First-principles data

Within r2SCAN, layered perovskite Sr$_{2}$VO$_{4}$ is found to have an enthalpy of formation of -3.04 eV atom⁻¹.

Within r2SCAN+rVV10, CsAsTe$_{2}$ (space group No. 15) is found to have an enthalpy of formation of -0.50 eV atom⁻¹.

BaAg$_{3}$Te$_{3}$ (space group No. 71) was studied in r2SCAN+rVV10, where its enthalpy of formation equals -0.60 eV atom⁻¹.

Within r2SCAN, MnPt (space group P4/mmm) is found to have an enthalpy of formation of -0.76 eV atom⁻¹.

TlCaBr$_{3}$ (space group No. 62) was studied in r2SCAN, where its enthalpy of formation equals -1.80 eV atom⁻¹.

Experimentally, Mn(OH)2 (P-3m1) has a formation enthalpy of -695.4 kJ/mol, or -1.441 eV/atom (298 K, precipitated). pyrochroite Mn(OH)$_{2}$ (space group No. 164) was studied in r2SCAN+U+rVV10, where its enthalpy of formation equals -1.47 eV atom⁻¹.

Within r2SCANh, Ag$_{4}$In$_{4}$PoO$_{4}$(SeO$_{4}$)$_{7}$ (space group No. 8) is found to have an enthalpy of formation of -0.84 eV atom⁻¹.

Zr$_{3}$TeCl$_{7}$ (space group No. 164) was studied in r2SCAN+rVV10, where its enthalpy of formation equals -1.97 eV atom⁻¹.

Within r2SCAN, CaLu$_{2}$Te$_{4}$ (space group No. 10) is found to have an enthalpy of formation of -1.66 eV atom⁻¹.

Within PBE0, Ba$_{4}$OF$_{6}$ (space group No. 137) is found to have an enthalpy of formation of -3.79 eV atom⁻¹.

defect chalcopyrite ZnGa2Se4 (space group I-4) was studied in r2SCAN, where its enthalpy of formation equals -0.77 eV atom⁻¹.

ScZn2Ge2 (space group Cmcm) was studied in r2SCAN, where its enthalpy of formation equals -0.35 eV atom⁻¹.

Within r2SCAN, Ca$_{2}$VO$_{4}$Br (space group No. 57) is found to have an enthalpy of formation of -3.00 eV atom⁻¹.

In$_{32}$B (space group No. 221) (ISPIN = 1) was studied in r2SCAN, where its enthalpy of formation equals 0.06 eV atom⁻¹.

Within r2SCAN, Ti2ZnN (space group P63/mmc) is found to have an enthalpy of formation of -1.14 eV atom⁻¹.

orthorhombic VPO$_{4}$ (space group No. 63) was studied in r2SCAN+U, where its enthalpy of formation equals -2.57 eV atom⁻¹.

Within PBEsol, Rb$_{2}$Hf$_{3}$Te$_{6}$ (space group No. 12) is found to have an enthalpy of formation of -0.90 eV atom⁻¹.

KAgZrS$_{3}$ (space group No. 36) (ISPIN = 1) was studied in r2SCAN+rVV10, where its enthalpy of formation equals -1.35 eV atom⁻¹.

Within r2SCAN, Ta$_{4}$BeGe (space group No. 124) is found to have an enthalpy of formation of -0.35 eV atom⁻¹.

MgZnTeS (space group No. 160) was studied in r2SCAN+rVV10, where its enthalpy of formation equals -1.04 eV atom⁻¹.

YMn8Fe4 (space group Cm) was studied in r2SCAN, where its enthalpy of formation equals 0.03 eV atom⁻¹.

Within PBEsol, Sr$_{2}$Ag$_{2}$Al (space group No. 43) is found to have an enthalpy of formation of -0.28 eV atom⁻¹.

Zr$_{4}$AlN$_{2}$ (space group No. 194) was studied in r2SCAN, where its enthalpy of formation equals -1.24 eV atom⁻¹.

Ta (space group No. 194) (ISPIN = 1) was studied in r2SCAN, where its enthalpy of formation equals 0.09 eV atom⁻¹.

Hf$_{15}$Cr$_{16}$Si$_{16}$ (space group No. 8) (ISPIN = 1) was studied in r2SCAN, where its enthalpy of formation equals -0.46 eV atom⁻¹.

Fe2Al3 (space group I4/mmm) was studied in r2SCAN, where its enthalpy of formation equals -0.20 eV atom⁻¹.

CdZnGe$_{2}$P$_{4}$ (space group No. 82) was studied in HSE06, where its enthalpy of formation equals -0.21 eV atom⁻¹.

Within r2SCAN+U, Ca$_{2}$CrO$_{4}$ (space group No. 33) is found to have an enthalpy of formation of -2.83 eV atom⁻¹.

Within r2SCAN, Co8CP24 (space group Pmmm) (no spin) is found to have an enthalpy of formation of -0.40 eV atom⁻¹.

Sr3Al2As4 (space group C2/c) was studied in r2SCAN+rVV10, where its enthalpy of formation equals -1.17 eV atom⁻¹.

Within HSE06, Ca$_{4}$Fe$_{9}$O$_{17}$ (space group No. 5) is found to have an enthalpy of formation of -2.11 eV atom⁻¹.

Within r2SCAN+U, Ca$_{3}$MnFe$_{12}$Ti$_{16}$O$_{48}$ (space group No. 8) is found to have an enthalpy of formation of -2.73 eV atom⁻¹.